First-principles data

indium zinc oxide (amorphous, 1 In per 3 Zn), O atom (bonded to 1 In and 2 Zn; 2.71 Å from the defect) at an O vacancy (charge +2; the missing O was bonded to 2 In and 2 Zn; nearest metals In at 2.4 Å, In at 2.5 Å, Zn at 2.5 Å, Zn at 2.9 Å and Zn at 2.9 Å)
functional: HSE06 on r2SCAN geometries
remark: such values missed their lab check; a learned potential made the glass
¹⁷O quadrupole coupling C_Q (eQV_zz/h): 5.29 MHz

non-crystalline In–Ga–Zn oxide with [In]:[Ga]:[Zn] = 5:1:3, O atom (bonded to 3 In and 1 Zn; 3.72 Å from the defect) at interstitial H (charge -1; as a hydroxyl; nearest metals Zn at 2.4 Å, Zn at 2.5 Å, In at 2.7 Å, In at 3.0 Å and Zn at 3.1 Å)
functional: LAK on r2SCAN geometries
remark: such values missed their lab check; a learned potential made the glass; it may ionize in a larger cell; metals trap two of the electrons, and in HSE06 such forms are almost never as stable as charge +1
¹⁷O quadrupole coupling C_Q (eQV_zz/h): 1.58 MHz